Simulation summary

Within r²SCAN+rVV10, Sb_Se in free-standing monolayer 2H-WSe$_{2}$ (remark: a lower bound, as the guest's own compounds aren't counted; not checked against measurements) is found to have a formation energy when neutral (W-rich, with Sb from solid Sb) of 1.56 eV and a formation energy when neutral (Se-rich, with Sb from solid Sb) of 2.37 eV. Within HSE06, Cu_W in free-standing monolayer 2H-WS$_{2}$ (remark: not checked against measurements) is found to have a formation energy when neutral (from fcc Cu and bcc W) of 6.19 eV. a vacancy of S beside a vacancy of S across the layer in free-standing monolayer GeS (puckered) was studied in HSE06 (remark: depends on the cell's size; not checked against measurements), where its formation energy when neutral (from α-S) equals 3.57 eV, its formation energy when neutral (Ge-rich) equals 2.69 eV and its formation energy when neutral (S-rich) equals 3.57 eV. Within HSE06, a pair of O-on-S defects facing each other across a suspended 2H-MoS$_{2}$ monolayer (remark: a lower bound, as the guest's own compounds aren't counted; not checked against measurements) is found to have a formation energy when neutral (Mo-rich, with O from O2 gas) of -5.11 eV and a formation energy when neutral (S-rich, with O from O2 gas) of -2.19 eV.